Compound & Symmetry & System & Functional & Remark & Result \\
\hline
Cu2ScAlO4 & P2/m & - & PBEsol & - & lowest Γ-point phonon frequency excluding acoustic modes (imaginary reported as negative) 56.07 cm-1; one-third of the trace of the high-frequency dielectric tensor 6.005; polarization-averaged long-wavelength refractive index 2.451 \\
trigonal Se & - & at 4 GPa & PBE+D3(BJ) & - & lowest Γ-point phonon frequency excluding acoustic modes (imaginary reported as negative) 139.7 cm-1 \\
anti-CdCl2-type Cs2O & - & -1.2% biaxial strain in the (0001) plane & PET-MAD-S 1.6 (machine-learned potential) & doubtful: it relaxed to a cell whose proportions differ from the given one's by over 8% & lowest Γ-point phonon frequency excluding acoustic modes (imaginary reported as negative) 52.49 cm-1 \\
Ag3Sb & Pm-3m & - & PET-OMat-S (machine-learned potential) & - & lowest Γ-point phonon frequency excluding acoustic modes (imaginary reported as negative) 78.59 cm-1 \\
ordered SnS0.5Se0.5 & P4/mmm & -0.8% uniaxial strain along [100] & WC & - & lowest Γ-point phonon frequency excluding acoustic modes (imaginary reported as negative) -54.39 cm-1 \\
CaF2 & Fm-3m & +1.5% uniaxial strain along [110] & PET-OMAD-S (machine-learned potential) & - & lowest Γ-point phonon frequency excluding acoustic modes (imaginary reported as negative) 236.8 cm-1 \\
FePt3Pd2 & Pmmm & - & EAM (force field) & - & lowest Γ-point phonon frequency excluding acoustic modes (imaginary reported as negative) 28.46 cm-1 \\
TaTi3Si3Ge & Pmm2 & - & PET-MAD-S 1.6 (machine-learned potential) & - & lowest Γ-point phonon frequency excluding acoustic modes (imaginary reported as negative) -50.53 cm-1 \\
ordered In0.5Ga0.5P & P3m1 & +1.5% biaxial strain in the (0001) plane & PBE & - & lowest Γ-point phonon frequency excluding acoustic modes (imaginary reported as negative) 47.11 cm-1 \\
CsN2 & I4/mmm & - & PBE & - & lowest Γ-point phonon frequency excluding acoustic modes (imaginary reported as negative) 137.6 cm-1 \\
CdAs2 & I4122 & +3% biaxial strain in the (001) plane & r2SCAN & - & lowest Γ-point phonon frequency excluding acoustic modes (imaginary reported as negative) 52.11 cm-1 \\
PdPtSbPb & P3m1 & - & PET-MAD-S 1.6 (machine-learned potential) & - & lowest Γ-point phonon frequency excluding acoustic modes (imaginary reported as negative) 75.67 cm-1 \\
TaNbAs2P2 & Cm & - & SevenNet-0 (machine-learned potential) & - & lowest Γ-point phonon frequency excluding acoustic modes (imaginary reported as negative) 52.49 cm-1 \\
CuAl3 & Pm-3m & - & MACE-MPA-0 (machine-learned potential) & - & lowest Γ-point phonon frequency excluding acoustic modes (imaginary reported as negative) 101.2 cm-1 \\
BiAsSe2Te & R3m & - & PET-MAD-S 1.6+D3(BJ) (machine-learned potential) & - & lowest Γ-point phonon frequency excluding acoustic modes (imaginary reported as negative) 43.64 cm-1 \\
Ir2Si & P63/mmc & at 10 GPa & PBEsol & - & lowest Γ-point phonon frequency excluding acoustic modes (imaginary reported as negative) -127.3 cm-1 \\